With EDIP (force field), we obtain for 6H-SiC [P6₃mc] (+1.2% biaxial strain in the (11-20) plane) an energy relative to the unstrained cell of 4.492 meV/atom and a mean in-plane stress, positive in tension of 5.729 GPa.
Calculations on ordered RuCl₀.₅Br₂.₅ [Amm2] (-1.5% uniaxial strain along [100]) with PBE+D3(BJ) yield a density of states within about 0.2 eV of the Fermi level of 0.710 states/eV per atom, an energy relative to the unstrained cell of 1.336 meV/atom and a uniaxial stress, positive in tension of -1.327 GPa.